1. TlInGe$_{2}$Br$_{8}$ in P$\bar{1}$, no. 2: r2SCAN+rVV10 volume 31.6 Å³ per atom
2. CaY$_{2}$IrO$_{6}$ in P2$_{1}$/c, no. 14: DFT-r2SCAN elastic constant (C44) 31.0 GPa, elastic constant (C55) 35.3 GPa, elastic constant (C66) 63.1 GPa, elastic constant (C15) 2.7 GPa, elastic constant (C25) -25.6 GPa, elastic constant (C35) -6.2 GPa
3. La$_{8}$Cu$_{3}$O$_{16}$ in P$\bar{1}$, no. 2: DFT-r2SCAN formation energy -2.91 eV per atom
4. Tl$_{3}$LaY$_{2}$S$_{6}$ in C2/m, no. 12: r2SCAN+rVV10 mean Bader basin volume (Tl) 30.1 Å³, mean Bader basin volume (La) 20.9 Å³, mean Bader basin volume (Y) 14.6 Å³, mean Bader basin volume (S) 30.1 Å³
5. CaY12Co6 in Im-3: r2SCAN + spin-orbit coupling orbital moments (spins along a, Y) -0.004 μB, orbital moments (spins along a, Co) 0.043 μB
6. Ca$_{7}$NbSi$_{2}$N$_{9}$ in P2$_{1}$/m, no. 11: DFT-r2SCAN electron mass (along b) 0.39 m_e, electron mass (at 40° from c) 0.95 m_e, electron mass (at 40° from the normal to the bc plane) 2.4 m_e
7. Rb2CdNpO6 in Fm-3m: DFT-r2SCAN electrons per atom (filled shells, Np 5f) 3.6, band centre from the Fermi level (filled shells, Np 5f) -2.24 eV, electrons per atom (filled shells, O 2p) 4.7, band centre from the Fermi level (filled shells, O 2p) -2.00 eV
8. SrYTe$_{2}$ in R$\bar{3}$m, no. 166: r2SCAN+rVV10 width of hyperbolic range 0.00 eV, mean interband ε2 from 800 to 2500 nm 3.1